Computed values

HSE06 on r2SCAN geometries gives an In atom (bonded to 5 O at 2.09 to 2.24 Å) in a-InGaZnO4 (sample 1, generated by quenching, no defect introduced) (remark: such values missed their lab check, which had only other elements; a learned potential made the glass) a ¹¹⁵In quadrupolar coupling constant C_Q of 334 MHz.